Compound  Case  Functional  Remark  Isotropic HFCC of ²⁹Si [MHz]  Axial component b of the ²⁹Si hyperfine tensor (A∥ = a + 2b) [MHz]
Si  complex of the F interstitial and the C interstitial, charge 0, spin 1/2, about Cs symmetry, nucleus: Si with 1 C at 1.85 Å and 3 Si at 2.34 to 2.46 Å, 1.85 Å from the atom with the most spin  hybrid DFT (HSE06)  sensitive to the k-mesh; the isotropic part lacks core polarization  32.6  -0.59